* HF-adsorbed a-Al2O3 (0.9 HF/nm², initially bare surface), A = 1.11 nm² per surface cell: HSE06//r2SCAN+rVV10 (remark: a rebuilt layer, which a real surface needn't reach; one patch of a glass that a learned potential made) VBM of the upper half of the slab vs. vacuum -8.28 eV, local LUMO energy in the slab's upper half (vacuum level as zero) -2.82 eV
* borophosphosilicate glass with a 3:2:14 molar ratio of boron to phosphorus to silicon (model composition Si28B6P4O75), one Cl2 molecule, at one cell's bottleneck, in a ring of 5 Si, 1 B, 1 P and 7 O atoms, centred 2.19 Å from the nearest atom of the undisturbed glass, closest contact Cl to B 2.56 Å, at the transition state: r2SCAN+rVV10 (remark: the glass is a bond-switching model) ω_harm of the guest (highest mode, fixed host) 540 1/cm, 2nd highest harmonic frequency of the guest (host atoms fixed) 260 1/cm, rigid-host harmonic frequency ω of guest mode 3 (in descending order of frequency) 190 1/cm, 4th highest harmonic eigenfrequency of the guest with the glass immobilised 170 1/cm, 5th highest harmonic eigenfrequency of the guest with the glass immobilised 160 1/cm
* gas-phase EI fragmentation pathway Ga(SiCl3)Cl2 + e⁻ → [GaCl2]⁺ + SiCl3 + 2e⁻: B2GP-PLYP-D3(BJ)//ωB97X-D3(BJ) (remark: not checked against measurements) thermodynamic energy threshold E_thr at 0 K 10.99 eV
* gas-phase reaction GeH3(NMe2) → GeH2(NMe2) + H: a collision-limit estimate on ωB97M(2)//PBE0-D3(BJ) (remark: not checked against measurements) upper limit of log10 k∞ (k∞ in s⁻¹) at 200 °C -20.2, upper limit of log10 k∞ (k∞ in s⁻¹) at 300 °C -13.7, upper limit of log10 k∞ (k∞ in s⁻¹) at 400 °C -9.2
* the gas-phase reaction Ni(vtms)(CO)3 → Ni(CO)3 + SiMe3(vinyl), vtms: vinyltrimethylsilane: a collision-limit estimate on CCSD(T)//PBE0-D3(BJ) (remark: not checked against measurements) upper limit of log10 k∞ (k∞ in s⁻¹) at 200 °C 8.3, upper limit of log10 k∞ (k∞ in s⁻¹) at 300 °C 10.2, upper limit of log10 k∞ (k∞ in s⁻¹) at 400 °C 11.6
* anatase TiO2 [I4_1/amd], N dopant on an O site, charge +2, spin 1/2, about Cs symmetry, nucleus: O with 1 N at 1.37 Å and 2 Ti at 1.96 to 2.09 Å, 1.37 Å from the atom with the most spin: DD-PBE0 on HSE06 geometries (remark: this charge is never the stable one) Fermi contact hyperfine coupling a_iso of ¹⁷O -24.5 MHz, anisotropic ¹⁷O hyperfine coupling constant b (A∥ = a + 2b) -48.2 MHz, ¹⁷O quadrupole coupling constant -9.86 MHz, atomic spin population (Voronoi partitioning) 0.266 electrons
* wurtzite ZnO [P6_3mc], Se dopant on an O site, charge +1, spin 1/2, about C1 symmetry, nucleus: Zn with 3 O at 1.93 to 1.95 Å and 1 Se at 2.39 Å, 2.39 Å from the atom with the most spin: PBEsol on HSE06 geometries (remark: the isotropic part lacks core polarization) a_iso(⁶⁷Zn) -7.54 MHz, ⁶⁷Zn anisotropic hyperfine constant b (A∥ = a + 2b) 2.67 MHz
* an extra W atom in amorphous W2N, relaxed from the largest voids, mean over sites: r²SCAN (remark: not checked against measurements; a learned potential made the glass; the glass settled further at some sites) formation energy with μ_W = E(bulk W) 0.58 eV